DFT results

Pca2_1 HfO$_{2}$ (001) slab in vacuum (6 cation layers), polar axis c, 1×2 cell, with 2 × (OH⁻ added on the positive face and H⁺ added on the negative face), doped with 1 La for Hf and 1 interstitial H per 52 Å² cell, dopants in the middle layers / r2SCAN+rVV10 (remark: not checked against measurements) / mean doping-induced bond-vector change in cation layer 1 from the positive polar face 0.01 angstrom / mean doping-induced bond-vector change in cation layer 2 from the positive polar face 0.02 angstrom / mean doping-induced bond-vector change in cation layer 3 from the positive polar face 0.07 angstrom / mean doping-induced bond-vector change in cation layer 4 from the positive polar face 0.28 angstrom / mean doping-induced bond-vector change in cation layer 5 from the positive polar face 0.56 angstrom / mean doping-induced bond-vector change in cation layer 6 from the positive polar face 0.60 angstrom
Pca2_1 Hf$_{0.5}$Zr$_{0.5}$O$_{2}$ (001) slab in vacuum (6 cation layers), c polar axis, Hf and Zr ordered in alternate planes, 1×2 lateral cell, 2 pairs of OH⁻ (positive face) and H⁺ (negative face), 2 Y at Hf sites plus 1 O vacancy per 53 Å² cell, dopants in the innermost layers / r2SCAN+rVV10 (remark: not checked against measurements; the doped film is only metastable; includes a lasting rearrangement of the host) / mean doping-induced bond-vector change in cation layer 1 from the positive polar face 0.04 angstrom / mean doping-induced bond-vector change in cation layer 2 from the positive polar face 0.07 angstrom / mean doping-induced bond-vector change in cation layer 3 from the positive polar face 0.19 angstrom / mean doping-induced bond-vector change in cation layer 4 from the positive polar face 0.36 angstrom / mean doping-induced bond-vector change in cation layer 5 from the positive polar face 0.49 angstrom / mean doping-induced bond-vector change in cation layer 6 from the positive polar face 0.48 angstrom
freestanding (-111)-oriented monoclinic ZrO$_{2}$ (P21/c) thin film with a thickness of 6 cation layers, both faces carrying 2 H$_{2}$O each, Y-doped (2 Y for Zr, 1 V_O) per 44 Å² cell, dopants in the outermost cation plane / r2SCAN+rVV10 (remark: not checked against measurements) / mean doping-induced bond-vector change in cation layer 1 from the dopant-side face 0.37 angstrom / mean doping-induced bond-vector change in cation layer 2 from the dopant-side face 0.08 angstrom / mean doping-induced bond-vector change in cation layer 3 from the dopant-side face 0.03 angstrom / mean doping-induced bond-vector change in cation layer 4 from the dopant-side face 0.02 angstrom / mean doping-induced bond-vector change in cation layer 5 from the dopant-side face 0.01 angstrom / mean doping-induced bond-vector change in cation layer 6 from the dopant-side face 0.00 angstrom
freestanding (101)-oriented tetragonal HfO$_{2}$ (P42/nmc) thin film with a thickness of 6 cation layers, indexed with a = 3.6 Å, b = 3.6 Å, c = 5.2 Å, no adsorbates, Be-doped in the first cation layer, 1 Be on Hf sites and 1 O vacancy per 45 Å² cell / r2SCAN+rVV10 (remark: not checked against measurements; the doped film is only metastable) / mean doping-induced bond-vector change in cation layer 1 from the dopant-side face 0.75 angstrom / mean doping-induced bond-vector change in cation layer 2 from the dopant-side face 0.23 angstrom / mean doping-induced bond-vector change in cation layer 3 from the dopant-side face 0.06 angstrom / mean doping-induced bond-vector change in cation layer 4 from the dopant-side face 0.02 angstrom / mean doping-induced bond-vector change in cation layer 5 from the dopant-side face 0.01 angstrom / mean doping-induced bond-vector change in cation layer 6 from the dopant-side face 0.01 angstrom